Computed values

compound, space group, system, method, remark, result, expt.
Al2Cu, "I4/mcm, tetragonal", -, r2SCAN+rVV10 on rescaled r2SCAN geometries, -, heat of formation -0.15 eV/atom, "formation enthalpy -9.75 kcal/mol, or -0.141 eV/atom (298 K)"
bare (0001) surface of α-Al2O3, -, "reaction MoF6 → MoF5* + F* (dissociative adsorption), surface cell area 1.37 nm²", r2SCAN+rVV10, not checked against measurements; the path was followed in a higher electronic state; the surface has already gained unpaired spins, adsorption energy of the reactant before it reacts (negative values mean binding) -1.57 eV, -
pristine iridium (111) substrate, -, "C atom (in C14H17Ru; bonded to 3 C and Ru; one of 2 alike) of the adsorbed product of the step Ru(EtCp)2 → C14H17Ru* + H* (Ru(EtCp)2 dissociates at a C-H bond of an ethyl's CH3), adsorbed at an areal density of 0.98/nm²", RPBE ΔSCF on r2SCAN+rVV10 geometries, not checked against measurements; the product may have lower forms, "core-level C 1s binding-energy shift (relative to C bonded to 3 C and Ru in gaseous Ru(EtCp)2, after adding the adsorbate-free surface's work function) -0.04 eV", -
gas-phase dissociative ionization e⁻ + AlMe2Br → AlMe2 + Br⁺ + 2 e⁻, -, -, PBE0-D3(BJ)//ωB97X-D3(BJ), not checked against measurements, thermochemical reaction threshold ΔE(0 K) 16.23 eV, -
monoclinic P21/c Hf0.25Zr0.75O2 with 6.25% cation-site Ba doping and 3.12% of O sites vacant for charge compensation, -, "cell and ions relaxed to zero stress, single Zr23Hf7Ba2O62 SQS cell", r²SCAN, not checked against measurements, mean high-frequency relative permittivity 4.74, -
gaseous SiCl3(OiPr)⁺, -, "doublet, cation of: trichloro(isopropoxy)silane", ωB97X-D3(BJ), -, E_ZPE 2.783 eV, -
α-GaN, -, "phosphorus atom occupying a nitrogen lattice site complexed with interstitial gallium, charge +3, atom: Ga with 3 N at 1.96 to 1.98 Å, 1 P at 2.42 Å and 6 Ga at 2.43 to 2.62 Å, part of the defect", HSE06 ΔSCF on r2SCAN geometries, "such values missed their lab check, which had only other elements", Ga 2p core-level shift relative to the perfect crystal 2.76 eV, -
single antimony atom substituted into the rhodium lattice 4.3 Å beneath the (111) face, -, -, rev-vdW-DF2, -, vertical offset of Sb above the highest atoms of the clean substrate -4.32 Å; Sb displacement from the ideal lattice site 0.02 Å; r(Sb–nearest Rh) 2.71 Å; q_Bader(Sb) 0.74 e; greatest distance moved by a host atom 0.10 Å, -
H interstitial in 3:1:1 (In:Ga:Zn) amorphous In-Ga-Zn oxide, -, -, HISS, a learned potential made the glass; not checked against measurements, "standard deviation σ over samples of the transition energy level ε(+1/-1), based on the energetically preferred site of each charge state, with q = -1 limited to hydride geometries 0.11 eV", -
H-terminated Si(110) except at the reaction site, -, "reaction Ge2H6(g) → GeH3* + GeH3* (dissociative adsorption) at two bonded surface atoms (bare Ge and bare Ge), surface cell area 1.25 nm²", transition-state theory on r2SCAN+rVV10, this method missed its lab check on barriers, "common logarithm of the barrier-crossing frequency per free site, in s⁻¹, from the gas at 1 Torr and 400 °C -0.8; common logarithm of the barrier-crossing frequency per free site, in s⁻¹, from the gas at 1 Torr and 600 °C -0.2; common logarithm of the barrier-crossing frequency per free site, in s⁻¹, from the gas at 1 Torr and 800 °C 0.2; common logarithm of the barrier-crossing frequency per free site, in s⁻¹, from the gas at 1 Torr and 1000 °C 0.6; log10 k_ads→TS (k in s⁻¹) at 400 °C 7.1; log10 k_ads→TS (k in s⁻¹) at 600 °C 8.3", -
In3Rh, "P42/mnm, tetragonal", r2SCAN-optimized geometry, HSE, -, v_F (Fermi-surface average) 6.73 ×10⁵ m/s, -
otherwise hydrogen-covered silicon (001)-(2×1) surface, -, "reaction SiH3* → SiH* + H2(g) (elimination from an adsorbed fragment; the group's H leaves with one of its own H atoms) at the two atoms of one dimer (Si-SiH3 and Si-H), surface cell area 2.36 nm²", ωB97M-V//r2SCAN+rVV10 with a CCSD(T) cluster correction, not checked against measurements, barrier height 2.19 eV; ΔE‡_rev (adsorbed products) 0.07 eV; overall kinetic barrier for reaction and desorption (largest cumulative climb between any state and a later one) 2.29 eV, -